{"compound": "BPC2", "system": "thin film exposing the (110) face, thickness ≈ 11 Å, indexed as {112} in the underlying tetragonal cell, In substituted for the outermost B", "method": "HSE06@PBE", "theoretical direct band gap [eV]": 1.366}
{"compound": "Pb2MgSeTe2", "space_group": "I4mm", "system": "(1 1 0) facet, t_film = 9.4 Å", "method": "DFT-r2SCAN", "theoretical direct band gap [eV]": 1.231}